Crystal & Symmetry & System & Method & Result & observed \\
\hline
Sn$_2$GeSiO$_8$ & Imm2 & - & HSE06 & calculated energy gap 3.54 eV & - \\
Al3GaSb2As2 & Fmm2 & - & PBE & empirical-model Hv 5.051 GPa; longitudinal acoustic velocity (polycrystalline average) 4.877 km s⁻¹; polycrystalline shear wave velocity 2.817 km s⁻¹; Θ$_D$ (elastic) 311.2 K & - \\
B1 magnesium monosulfide(110) surface & - & film 5.5 angstroms in thickness & HSE06@PBE & conduction band minimum below the vacuum level 3.60 eV & - \\
ordered Mg$_{0.2}$Zn$_{0.8}$O & Cm & O$_\text{i}$[0] defect, supercell size: 30 atoms, reference: pure elements & PBE & energy of formation 1.65 eV & - \\
Ta$_2$O$_5$ (ditantalum pentoxide) & C2/m & - & PBEsol & unit-cell edge length a 8.523 Å; cell parameter along the b axis 6.739 Å; c-axis length 5.740 Å & - \\
Ta2AsP & P-6m2 & (11-20) surface, 10.0 Å film & r2SCAN & calculated energy gap 0.00 eV & - \\
HfZr4N5 & Immm & - & PBEsol & electronic DOS in a window of about ±0.4 eV centered on the Fermi energy 0.310 states/eV per atom & - \\
rutile hafnium(IV) oxide(100) surface & - & film 9.7 angstroms in thickness & PBE & calculated energy gap 4.19 eV & bulk HfO2 (amorphous): band gap 5.7 eV (electron energy loss spectroscopy) \\
TiNiSi-type MnCoSi(010) surface & - & film 5.4 angstroms in thickness & LDA & magnetic moment per atom 1.22 μB per atom & - \\
CoCu & R-3m & (11-20) surface, 3.7 Å film & PBE+rVV10L & work function Φ 4.51 eV & - \\
ordered Mg$_{0.5}$Cd$_{0.5}$Cl$_2$ & C2/m & 2D sheet, layer number N = 1 & WC & conduction band minimum below the vacuum level 3.77 eV & - \\
PtTe & R-3m & (11-20) surface, 5.9 Å film & PBE & work function Φ 4.56 eV & - \\
ordered Sn$_{0.5}$Ge$_{0.5}$O$_2$(100) surface & Cmmm & film 16.3 angstroms in thickness & PBEsol & calculated energy gap 0.56 eV & - \\
AlBP$_2$ & Pmc2$_1$ & - & PET-OMat-S (machine-learned potential) & atomic volume 16.0 Å3/atom & - \\
1T-platinum(IV) selenide & - & 2D sheet, 4L & PBE+D3(BJ) & cleaving energy 0.72 J/m² & - \\
CsSrBr$_3$ (cesium strontium bromide) & Pnma & (001) surface, film 8.1 angstroms in thickness & PBEsol & average nearest-neighbor distance 3.056 Å; slab thickness between the outermost nuclei 6.905 Å; shortest interatomic contact 2.890 Å & - \\
AlSb (aluminium antimonide) & I$\bar{4}$m2 & (100) surface, film 16.3 angstroms in thickness & rev-vdW-DF2 & work function Φ 4.24 eV & AlSb (zincblende, F-43m): work function 4.86 eV \\
ordered HfS$_{0.5}$Se$_{1.5}$ & Pm & - & MACE-MPA-0+D3(BJ) (machine-learned potential) & Hill shear modulus 27.25 GPa; VRH Young's modulus 65.40 GPa; VRH Poisson's ratio 0.200 & - \\
Hf3Se5S & - & sheet & HSE06@PBE & E$_{vac}$ − E$_{VBM}$ 6.88 eV & - \\
δ′-LiAl$_3$(111) surface & Pm$\bar{3}$m & film 7.0 angstroms in thickness & PBE & average nearest-neighbor distance 2.841 Å; slab thickness between the outermost nuclei 5.082 Å; shortest interatomic contact 2.835 Å & - \\
MoGe$_2$ (molybdenum digermanide) & Pnma & (001) surface, film 8.5 angstroms in thickness & PBE & electronic DOS in a window of about ±0.2 eV centered on the Fermi energy 0.480 states/eV per atom & - \\
Sn$_4$PbGeTe$_6$ & C2/m & - & r2SCAN & formation energy referenced to the P$\bar{3}$m1 phases of Sn$_2$GeTe$_3$ and Sn$_2$PbTe$_3$ 6.831 meV/atom & - \\
BiSbSeTe$_2$ & R3m & Pb$_\text{Sb}$ defect, substitution level 1/7 & r2SCAN+rVV10 & calculated HOMO-LUMO energy gap ΔE$_{HL}$ 0.000 eV & - \\
TaTi$_3$Si$_2$Ge$_2$ & Pmmm & Vac$_\text{Ti}$[0] defect (site 1 of 3), 32-atom host supercell & r2SCAN & electronic DOS in a window of about ±0.4 eV centered on the Fermi energy 0.558 states/eV per atom & - \\
HfCoNiSi$_2$ & C2/m & - & r2SCAN & atomic volume 13.2 Å3/atom & - \\
CsAlBr$_4$ (cesium aluminum bromide) & Pnma & - & PET-OMAD-S (machine-learned potential) & E$_f$ -1.55 eV atom⁻¹ & - \\
Bi2Te3-type indium sesquitelluride & - & 2D sheet, layer number N = 1 & PBE+D3(BJ) & cleaving energy 0.54 J/m² & - \\
Na3As-type trisodium phosphide & - & Si$_\text{P}$ defect, substitution level 1/6 & r2SCAN & total spin magnetic moment of the cell 1 μ_B; largest single-site spin moment (m$_{max}$) 0.181 μ_B & - \\
InGa$_2$Al$_2$As$_5$(010) surface & Cm & film 4.1 angstroms in thickness & PBE+D3(BJ) & E$_{vac}$ − E$_{VBM}$ 5.35 eV & - \\
MgSn$_2$O$_3$(010) surface & P2$_1$/m & film 4.0 angstroms in thickness & HSE06@PBE & conduction band minimum below the vacuum level 2.16 eV & - \\
TaNb$_2$N$_3$(10$\bar{1}$0) surface & R32 & film 5.9 angstroms in thickness & rev-vdW-DF2 & calculated energy gap 0.00 eV & - \\
half-Heusler NiMnSb(110) surface & F$\bar{4}$3m & film 10.3 angstroms in thickness & LDA & magnetic moment per atom 1.34 μB per atom & - \\